First-principles data

Crystal; Case; Functional; Remark; E(most strongly bound state found) − E(separated reactants) [eV]; Reaction energy from the most strongly bound state found to the separated products [eV]
fluorine-passivated wurtzite ZnO(10-10) with 11.9 fluorine atoms per nm²; ligand transfer F* + Al(C2H5)3 → C2H5* + AlF(C2H5)2, which hands C2H5 to a top Zn atom (originally bonded to 4 F and 1 O), A = 1.34 nm² per surface cell; HSE06-D3(BJ)//r2SCAN+rVV10; "not checked against measurements; the surface is metastable, as it has a lower form"; -2.43; 1.80
ScF3(100) at its fivefold site; ligand transfer F* + SiCl(CH3)3 → Cl* + SiF(CH3)3, which hands Cl to a top Sc atom (originally bonded to 5 F), 1.62 nm² cell; ωB97M-V//r2SCAN+rVV10; not checked against measurements; -1.79; 1.40